| crystal | case | method | average dynamical charge of Sn, Born (transverse) [e] | average dynamical charge of Hf, Born (transverse) [e] | average dynamical charge of O, Born (transverse) [e] |
|---|---|---|---|---|---|
| polar orthorhombic HfO2 with Sn substituting for 6.25% of the cations | (001) film, εxx = εyy = +2%, single SQS cell (Hf30Sn2O64) | r2SCAN+rVV10 | 4.48 | 5.19 | -2.57 |